Computed values

FeRh4Pt [P4/mmm, #123] | r2SCAN | Bader volume averaged over Fe sites 10.2 Å3 | Bader volume averaged over Rh sites 14.2 Å3 | Bader volume averaged over Pt sites 15.6 Å3
Tl5Te2Br [I4/mcm] | r2SCAN+rVV10 | Bader volume averaged over Tl sites 30.1 Å3 | Bader volume averaged over Te sites 38.3 Å3 | Bader volume averaged over Br sites 35.3 Å3